1. TlSe-type TlInTe2 [I4/mcm], (101) surface, 8.1 Å film: rev-vdW-DF2 calculated lowest direct bandgap 1.048 eV
2. PtSe8Sn2Zr [C2], nanosheet, thickness 1 layer: hybrid DFT (HSE06) calculated lowest direct bandgap 1.449 eV, hole effective mass (harmonic mean over directions) 0.343 mₑ
3. BiTe2Br4 [P-1], sheet, 2 layers: HISS+SOC calculated lowest direct bandgap 1.688 eV
4. Pb3Sn2SeTe4 [I4/mmm], (110) surface, 9.5 Å film: hybrid DFT (HSE06) calculated lowest direct bandgap 0.844 eV